| compound | space group | case | theory | result |
|---|---|---|---|---|
| MgCdC12 | P6/mmm | at 20 GPa | PBEsol | lattice parameter along the a axis 4.241 Å; lattice constant c 8.160 Å; density ρ 3.670 g/cc; mean nearest-neighbour distance 1.556 Å; smallest first-neighbour distance of magnesium 2.245 Å; d_max from Mg to its first coordination shell 2.245 Å |
| vacancy-ordered double perovskite Cs2SnI6 | - | under biaxial strain of -3% in the (001) plane, other dimensions fixed | PBEsol | mean nearest-neighbour distance 3.103 Å; smallest first-neighbour distance of cesium 3.963 Å; d_max from Cs to its first coordination shell 4.025 Å |